First-principles data

HSE06 predicts that a substitutional Cu impurity at the Mo site in alpha-molybdenum diboride (12.5% Cu-doped) has a density of states within about 0.4 eV of the Fermi level of 0.325 states/eV per atom.
LDA predicts that FeSiTa(1 0 0) (Pnma, orthorhombic) (film thickness 6.1 Å) (remark: doubtful: the result may owe much to the strain of another method's geometry) has a net moment of 0.3 μB per atom.